Calculated properties

[Pt(NH<sub>3</sub>)<sub>2</sub>(OH)<sub>4</sub>] in water (six-coordinate octahedral, total spin 0) was studied in ωB97M-V/SMD//B3LYP-D4 with no outer waters, where its Wiberg bond order of the Pt–NH3 bond equals 0.41, its lowest Pt–OH Wiberg bond index equals 0.46 and its largest Wiberg index between platinum and any coordinated OH⁻ equals 0.49.